First-principles data

| Formula | Symmetry | Functional | Remark | ΔE_mix vs. P31m Mn2P2As3Cl3 and P31m Mn2P2As3Br3 [meV per atom] |
|---|---|---|---|---|
| Mn2P2As3BrCl2 | Cm | PBE | doubtful: it includes the strain energy of another functional's geometry | -0.160 |